Calculated properties

r2SCAN on HSE06 geometries gives the vacancy–N complex (V_In–N_O) in bixbyite In2O3 (space group Ia-3, No. 206) (charge 0, spin 1, on the In site with 6 O at a mean 2.19 Å, about C1 symmetry, nucleus: In with 5 O at 2.13 to 2.17 Å and 1 N at 2.50 Å, 2.5 Å from the atom with the most spin) a quadrupole coupling eQVzz/h of ¹¹⁵In of 187 MHz and a net spin on the atom (in its Voronoi cell) of 0.031 electrons.
LAK on r2SCAN geometries predicts that an O atom (bonded to 3 In and 1 Zn; 3.99 Å from the defect) at an O vacancy (charge +2; the missing O was bonded to 2 In and 1 Zn; nearest metals Zn at 2.2 Å, In at 2.6 Å, In at 2.6 Å, Zn at 2.9 Å and In at 3.1 Å) in amorphous In-Ga-Zn oxide (In:Ga:Zn = 3:1:2) (remark: such values missed their lab check; a learned potential made the glass) has a quadrupole coupling C_Q of ¹⁷O of -1.88 MHz.
r²SCAN gives interstitial H at the Σ5 (310)[001] symmetric tilt grain boundary in rock-salt TiN (one solute atom per 0.57 nm²) (remark: not checked against measurements) a Rice-Wang change in the work of separation per solute atom (negative if embrittling) (solute at its most stable site on either fracture surface) of -0.64 eV, a change in the work of separation per area (solute at its most stable site on either fracture surface) of -0.18 J/m² and a free-surface segregation energy from an interstitial site in bulk TiN (negative if bound) (solute at its most stable site on either fracture surface) of -3.21 eV.
transition-state theory on RPBE//r2SCAN+rVV10 predicts that the etch step (*O)SiF3 + CF3(g) → *O• + SiF3(CF3)(g) (CF3• breaking the last Si-O back bond, from the Si side; once the site has reacted with 2 HF) on α-cristobalite SiO2(101) with a surface fluorine density of 4.9 nm⁻² (A_cell = 1.63 nm²) (remark: r2SCAN+rVV10 missed its lab check on barriers; a lower path may exist; semilocal DFT tends to lower or remove radicals' barriers) has a log10 of the rate of crossing the barrier in s⁻¹ (from the gas at 1 Torr, per free site, 25 °C) of -38.8, a log10 of the rate of crossing the barrier in s⁻¹ (from the gas at 1 Torr, per free site, 250 °C) of -21.5 and a log10 of the rate of crossing the barrier in s⁻¹ (from the gas at 1 Torr, per free site, 600 °C) of -12.0.
r2SCAN on r2SCAN+rVV10 geometries gives a Mo atom (in ClMoO2; bonded to 2 O and Cl, and to Ni of the surface) of the adsorbed product of the step MoO2Cl2 → MoO2Cl* + Cl* on bare Ni(111) (coverage 1.20 per nm²) (remark: the product may have lower forms) a Bader charge of Mo (ground state) of 1.91 e, a Bader charge of Mo (with the core hole, counting its charge) of 1.46 e, a local spin moment of Mo (ground state) of -0.01 μB, a local spin moment of Mo (with the core hole) of -0.14 μB and an adsorbate's gain of Bader electrons with the core hole (which overstates the charge transfer) of 1.18.
binary-encounter-Bethe (BEB) theory on G0W0 levels//ωB97X-D3(BJ) predicts that gaseous NbF5(NHMe2) (name: (dimethylamine)pentafluoroniobium) (remark: not checked against measurements) has a total electron-impact ionization cross section at 100 eV of 17.7 Å², a total electron-impact ionization cross section at 200 eV of 15.6 Å², a total electron-impact ionization cross section at 500 eV of 9.94 Å² and a total electron-impact ionization cross section at 1000 eV of 6.24 Å².
PBEsol ΔSCF on r2SCAN+rVV10 geometries predicts that a surface Co atom (bonded to 7 Si, and to Si of the adsorbate; 0.6 Å below the adsorbate-free surface's top heavy atom) beside reacted SiI4 (split into I2Si (on Co and Si) and 2 × I (on Co and Si)) on CoSi2(111) (bare, Si-Co-Si termination) (at a coverage of 0.91/nm²) (remark: its lab check passed, but had no case like this; other products may be lower) has a core-level Co 2p3/2 binding-energy shift (relative to the substrate's own line) of 0.10 eV.
r²SCAN gives an ordered alloy with Bi on 1 of 8 N sites in AlN (space group P63mc) (wurtzite structure, neutral Al8N7Bi cell of symmetry P3m1, in tension along [0001], other stresses relaxed) a volume change (at 10% tensile strain) of 6.6 %.
ωB97X-D3(BJ) predicts that the gas-phase oxidative addition Mo(C6H6)(CO)2 + CH3CH2I → Mo(C2H5)(C6H6)I(CO)2 has a Hirshfeld charge on the Mo in the first reactant of 0.32 e, a C-I distance (reacting bond in the second reactant) of 2.13 Å, a C-I Mayer bond order (reacting bond in the second reactant) of 1.03 and a Hirshfeld charge on the C at the reaction site in the second reactant of -0.08 e.
r2SCAN+rVV10 gives a vacuum-separated ZrO2 (001) slab containing 6 cation layers and constructed from the monoclinic structure (space group P21/c) (p(2×1), clean surfaces, 1 substitutional Al at Zr sites with 1 F at O sites per 54 Å² cell, dopants in the middle of the film) (remark: not checked against measurements; the k-mesh can miss a band edge) an ionisation energy (face with the higher vacuum level) of 8.17 eV, an ionisation energy (face with the lower vacuum level) of 8.05 eV, an electron affinity (face with the higher vacuum level) of 3.96 eV, an electron affinity (face with the lower vacuum level) of 3.84 eV and a calculated band gap (counting any surface states) of 4.22 eV.
PBE0-D3(BJ)/SMD//B3LYP-D4 predicts that acid hydrolysis of the In–O bond in the In2O3 cluster model In(OH)F(H2O)-OIn(OH)2(H2O) by aqueous H3O⁺ (microsolvated by 3 additional H2O, c(etchant) = 1 mol/L, bond hydrolysis) (remark: this method missed its lab check; the metal has fewer neighbors than in many solids, so may react far more easily than its film; the metal may hold too few waters; ωB97M-V's barriers on metals are below measured ones; forms with a further bridge, which can be much lower, were left out) has a Gibbs energy barrier at 25 °C (largest rise from the reactants or any minimum reached first) of 34.7 kJ/mol and a log10 of the Eyring rate per bond in s⁻¹ (25 °C, 1 mol/L of etchant) of 6.7.
PBEsol ΔSCF on HSE06 geometries predicts that an O atom (bonded to 3 Hf at 2.03 to 2.24 Å; 2.5 Å from the defect's centre; 3.3 Å into the amorphous HfO2 from the interface) at an O vacancy (charge 0; 1.9 Å into the amorphous HfO2 from the interface) in a stack of amorphous HfO2 film on amorphous InGaZnO4 (remark: atoms' shifts narrowly missed their lab check; one small model of the interface; includes a wider rearrangement of the stack; atoms move off their sites; the carrier is trapped on other atoms nearby) has a core-level O 1s binding-energy shift (relative to the mean line inside the amorphous HfO2 without the defect) of -0.20 eV, an initial-state part of the O 1s shift (relative to the mean line inside the amorphous HfO2 without the defect) of -0.11 eV and a final-state (screening) part of the O 1s shift (relative to the mean line inside the amorphous HfO2 without the defect) of -0.09 eV.